* ordered Sn0.75Si0.25 [P3m1]: SevenNet-l3i5 (machine-learned potential) energy of formation 0.12 eV per atom
* VMoO5 [Amm2]: PBEsol density 4.410 g/cm³, mean distance to the nearest neighbour 1.853 Å, lattice constant a 3.704 Å, lattice constant b 3.711 Å, lattice constant c 12.43 Å, mean distance from the V site to its 5 nearest neighbours 1.870 Å
* GaAlBAs3 [P3m1]: r²SCAN calculated band gap 0.53 eV
* half-Heusler HfNiSi, +2.25% [001] uniaxial strain, lateral dimensions fixed: PBEsol (remark: without LO-TO splitting) top optical phonon 305 cm⁻¹